First-principles data

diamond cubic silicon (Fd3̄m), Cl at an interstitial site adjacent to a substitutional S dopant, Cs geometry, charge q = +1 by PBEsol at r2SCAN's lattice → bond length Cl-Si (at the defect, 64-site cell, one k-point) 2.089 Å, mean distance from S to 3 Si neighbours (for the defect's S, 64-site cell, one k-point) 2.326 Å
TaRhGe (Pnma), r2SCAN structure, axes b < a < c by GGA-PBEsol → ballistic conductance per area (across the (111) plane) 0.136 ×10¹⁵ S/m²
the gas-phase reaction YCp2(OMe) → YCp2 + OMe by r2SCAN-D4//PBE0-D3(BJ) (remark: not checked against measurements) → bond dissociation enthalpy at 298 K 457.1 kJ/mol
wurtzite AlN co-doped with Zn (16.7% of cation sites) and Zr (16.7% of cation sites), (0001) film, biaxial strain ε = -2%, one quasi-random cation arrangement in an Al₃₂Zn₈Zr₈N₄₈ cell by DFT-LDA (remark: not checked against measurements) → longitudinal sound speed along c at open circuit 8.66 km/s
am-In₂O₃, O atom (of a hydroxyl; neighbours In at 2.19 Å (which has 5 O), In at 2.25 Å (5 O), In at 2.54 Å (6 O); H at 0.978 Å; 0.98 Å from the defect) at interstitial H (charge +1; as a hydroxyl; nearest metals In at 2.6 Å, In at 2.6 Å, In at 2.6 Å, In at 3.1 Å and In at 3.5 Å), 1 eV line broadening, absolute energy scale set by the measured peak of ZnO by r2SCAN with a full core hole (remark: not checked against measurements; a learned potential made the glass) → peak cross-section of the O K-edge absorption (1st of 2 peaks) 1.58 Mb, peak cross-section of the O K-edge absorption (2nd of 2 peaks) 0.83 Mb
SiClOC(CH₃)(CHC(CH₃)(O)) on the Si-terminated PtSi(011) surface (b < a < c) by r2SCAN+rVV10//rev-vdW-DF2 (remark: the same calculation in rev-vdW-DF2 missed its lab check) → formation energy (against CH4(g), H2O(g), SiH4(g), HCl(g) and H2(g)) 1.63 eV
wurtzite aluminum nitride, Al-site vacancy adjacent to Al-site B, charge 0, spin 3/2, about C1 symmetry, nucleus: B with 4 N at 1.59 to 1.67 Å, part of the defect, 1.59 Å from the atom with the most spin by PBEsol on HSE06 geometries → isotropic ¹¹B hyperfine coupling a -5.95 MHz, axial ¹¹B hyperfine coupling b (A∥ = a + 2b) 0.76 MHz, quadrupole coupling eQVzz/h of ¹¹B -0.40 MHz, net spin on the atom (in its Voronoi cell) -0.005 electrons
bare W(110), HfCl4 adsorbed on a full inhibitor layer of dichlorodimethylsilane (bound by SiMe2Cl2 → SiC2H6* + 2 Cl*; 2.0 per nm²), 1.48 nm² cell by rev-vdW-DF2//r2SCAN+rVV10 (remark: not checked against measurements; the inhibitors move aside, over an unknown barrier) → molecular adsorption energy (negative if bound) -0.94 eV
threefold-coordinated Ga with a dangling bond, bonded to two As and one O, near the interface of Al₂O₃ on the Ga-terminated GaAs(001) surface, 0.8 Å into the GaAs from interface 1, the upper cation-terminated (001) face of GaAs against Al2O3, total charge 0, reaction: Ga-H + H′2 → Ga-H′ + HH′ by r2SCAN+rVV10 (remark: one path at one site in one model; not checked against measurements) → energy of the final state relative to the neutral passivated site alone and H2 in the gas 0.56 eV
Ag segregant at the Σ11 (332)[11̄0] STGB in fcc Cu, one segregated atom for every 1.20 nm² of boundary by RPBE (remark: only its sign in r2SCAN was checked against measurements) → Rice-Wang change in the work of separation per solute atom (negative if embrittling) (solute at its most stable site on either fracture surface) -0.28 eV
gaseous MoF, name: molybdenum monofluoride by r2SCAN-D4//ωB97X-D3(BJ) (remark: not checked against measurements) → vertical ionization energy 8.31 eV, adiabatic ionization energy 8.26 eV, vertical electron affinity 0.61 eV
peroxide-type STH defect (q = +2) in a-InGaZnO (In/Ga/Zn = 1/3/6), on atoms within a few Å of an O site at the VBM, initial O–Zn bond lengths 1.83, 1.84 and 1.89 Å by r2SCAN meta-GGA (remark: a learned potential made the glass; not checked against measurements, and a related check on crystals missed; one site in one model; the holes would rather be in the valence band) → transition level below conduction band (+2/0) 2.02 eV, transition level above valence band (+2/0) -0.50 eV